Task: estimate the HSEsol result for strontium fluoroiodide (space group R-3m).
Answer: computed lowest direct bandgap 4.11 eV, computed electronic band gap E<sub>g</sub> with SOC included 3.74 eV, calculated density 4.41 g cm⁻³ and E<sub>compound</sub> − E<sub>competing</sub> phases 132 meV per atom

Task: estimate the r2SCAN+rVV10 result for Re<sub>3</sub>Se<sub>3</sub>SBr (space group P-1).
Answer: calculated density 8.46 g cm⁻³, E<sub>compound</sub> − E<sub>competing</sub> phases -3 meV per atom and E<sub>coh</sub> per atom 5.12 eV per atom

Task: estimate the PBE result for LaCoSi (space group I41md).
Answer: formation energy per atom -0.6 eV per atom

Q: What does r2SCAN+U give for CoBO3 (space group R-3c)?
A: The mean atomic volume is 8 A^3/atom.

Task: estimate the HSE06 result for RaSnSe<sub>2</sub> (space group Cm).
Answer: computed lowest direct bandgap 1.15 eV

Q: What does HSE06 give for Ca<sub>2</sub>TiSiO<sub>6</sub> (space group P2<sub>1</sub>/c)?
A: The computed electronic band gap is 4.5 eV.

Q: What does r2SCAN+U give for La<sub>2</sub>NiCrO<sub>6</sub> (space group P-1)?
A: The formation energy per atom is -2.9 eV per atom.

Q: What does r2SCAN+rVV10 give for GdPtCu<sub>2</sub>Zn<sub>2</sub> (space group Cm)?
A: The mean atomic volume is 16 A^3/atom.